GAM gives a neutral Ba vacancy in Ba2Ga3Sn5 [P-4m2] (30-atom cell) an electronic density of states near the Fermi level (within about 0.4 eV) of 0.471 states/eV per atom.

DFT (PBEsol) predicts that Vac_C[0] in hexagonal TiZrCSe [P63mc] (calculated in a cell of 32 atoms) has an electronic density of states near the Fermi level (within about 0.4 eV) of 0.410 states/eV per atom.

DFT (PBEsol) predicts that V substituting for Fe (next to 2 Fe and 6 Si) in Fe2Si [P-3m1] (1 in 24) has an electronic density of states near the Fermi level (within about 0.4 eV) of 0.722 states/eV per atom, a spin polarisation near the Fermi level of 15.45 %, a net spin magnetisation per cell of 24.9 μ_B and a highest spin moment of any atom of 2.555 μ_B.

HISS gives P_Ge (site 5 of 5) in monoclinic Ge5Si3C6 [Cm] (substitution level 1/20) (remark: doubtful: the cell isn't fully relaxed) an electronic density of states near the Fermi level (within about 0.4 eV) of 0.096 states/eV per atom.

DFT (LDA) predicts that trigonal SnZn8Mg3 [P3m1] has an electronic density of states near the Fermi level (within about 0.4 eV) of 0.282 states/eV per atom.

HLE17 predicts that Sb_Cu[0] in cubic Cu4PdSb [F-43m] (calculated in a cell of 24 atoms) has an electronic density of states near the Fermi level (within about 0.4 eV) of 0.254 states/eV per atom.

DFT (LDA) gives tetragonal IrCoFeTi3 [I4/mmm] an electronic density of states near the Fermi level (within about 0.4 eV) of 0.979 states/eV per atom, a spin polarisation near the Fermi level of 13.28 % and a highest spin moment of any atom of 0.911 μ_B.

DFT (r2SCAN) gives As_Ga[0] (site 1 of 2) in monoclinic Ga2In2N3As [Cm] (calculated in a cell of 32 atoms) an electronic density of states near the Fermi level (within about 0.4 eV) of 0.113 states/eV per atom.